Simulation summary

- Tl₂Ge₂O₇ in P2₁/c: an optimally tuned hybrid (PBE-based, with a spin-orbit correction) computed lowest direct band gap minus fundamental band gap from the optimally tuned hybrid 0.33 eV
- tetragonal Zn₃P₂: an optimally tuned hybrid (PBE-based, with a spin-orbit correction) computed lowest direct band gap minus fundamental band gap from the optimally tuned hybrid 0.00 eV
- Zn₂BeP₂ in P4₂/nmc: an optimally tuned hybrid (PBE-based, with a spin-orbit correction) computed lowest direct band gap minus fundamental band gap from the optimally tuned hybrid 0.00 eV